Simulation summary

Ta9S8 in P1 by v2-sregTM -> density of states within about 0.4 eV of the Fermi energy 0.407 states/eV per atom